Computed values

We ran optB88-vdW+SOC on BaLa2Ir (space group R3m) and found that its average DOS within approximately ±0.2 eV of the Fermi level is 1.008 states/eV per atom.
When In2Al4AsP3Sb2 (space group C2) is calculated with PET-MAD-S 1.6 (machine-learned potential), the bulk modulus B is 63 GPa.